With DD-RSH-CAM, we obtain for Na on Al's site in Al2SbAs (P-4m2) (an ordered alloy) a minimum Na–As interatomic distance in charge state 0 of 2.67 Å, a Na displacement from the ideal lattice site, charge state 0 of 0.72 Å, a minimum Na–As interatomic distance in charge state -1 of 2.63 Å, a Na displacement from the ideal lattice site, charge state -1 of 0.50 Å, a minimum Na–As interatomic distance in charge state -2 of 2.65 Å and a Na displacement from the ideal lattice site, charge state -2 of 0.38 Å.